Simulation summary

Q: What does PBEsol give for antiperovskite Ca₃NGe?
A: The calculated VBM–CBM gap is 0.0 eV.

Q: What does PBEsol give for purple plague (AuAl₂) in Fm3̄m, No. 225 (under biaxial strain of +2% in the (001) plane)?
A: The calculated VBM–CBM gap is 0.0 eV.
Measurements on unstrained AuAl2 (Fm-3m) find a band gap of 0 eV (a metal, no gap).